Calculated properties

With r²SCAN+rVV10, we obtain for HP-Bi2O3 [P31c] a net spin moment of 0.00 Bohr magnetons per atom.

Calculations on MgFeF5 [C2/c, no. 15] with a learned potential, harmonic, on a structure that the potential relaxed and DFT didn't yield a minimum optical mode frequency at Γ from a machine-learning force field (MLFF, imaginary modes negative) of -19 1/cm, a highest Γ-point phonon frequency without LO-TO splitting (machine-learning potential) of 650 1/cm, a phonon ω_min over cell-doubling q (ML potential, < 0 if imaginary) of -88 1/cm, a wavenumber of the largest imaginary mode from a machine-learned force field (written as negative, 0 if absent) of -88 1/cm and a phonon ω_max (MLIP) of 683 1/cm.